DFT results

We ran SevenNet-l3i5 (machine-learned potential) on WMoRu2 (space group P4/mmm) and found that its ΔEf is 0.05 eV/atom.

We ran PBEsol+DMFT on Co3Pt3Cu (space group Cm) and found that its maximum long-time d-shell magnetic moment in the paramagnetic phase is 1.366 μ_B, its maximum instantaneous local moment of a d shell is 1.801 μ_B and its m*/m_band is 3.019.

We ran DFT-HSE06 on Ni3Sn-type Ti₃In and found that its calculated energy gap is 0.00 eV.

When RbLi2BrCl2 (space group Immm) (-1.6% uniaxial strain along [010]) is calculated with DFT-HSE06, the unit-cell parameter a is 4.273 Å, the b-axis lattice constant is 5.323 Å, the cell length c is 13.05 Å, the mass density is 2.798 g/cm³, the ⟨dNN⟩ is 2.620 Å and the minimum distance from Rb to its nearest neighbors is 3.413 Å.